DFT results

Task: estimate the RPA, on RPBE's structures result for the Au7Sb (111) surface (space group Fm-3m) (sites: 1).
Answer: adsorption energy of OOH in the RPA 4.03 eV

Task: estimate the r2SCAN+rVV10 result for the BaAu3In3 (100) surface (space group Pmmn).
Answer: surface energy 0.9 J/m²